Simulation summary

We ran DFT (r2SCAN) on arsenic substituting for oxygen (As_O) in HfSiO4 (I4_1/amd, no. 141) and found that its dNN(As–O) at q = +1 is 1.95 Å, its As off-site displacement, q = +1 is 0.79 Å, its dNN(As–Si) at q = 0 is 2.10 Å, its As off-site displacement, q = 0 is 0.32 Å, its dNN(As–Si) at q = -1 is 2.08 Å and its As off-site displacement, q = -1 is 0.66 Å.

We ran CCSD(T)//ωB97X-D3(BJ) on the dissociative attachment process e + TiOI → O + TiI⁻ in the gas phase (remark: not checked against measurements; some of this molecule's thresholds have a large triples correction) and found that its thermodynamic threshold (T = 0 K) is 5.88 eV.